Task: estimate the HSE06 result for RbKNaTiOF5 (Imm2, orthorhombic) (remark: doubtful: it includes the strain energy of another functional's geometry).
Answer: ΔE_mix vs. I4mm K2NaTiOF5 and I4mm Rb2NaTiOF5 1.630 meV atom⁻¹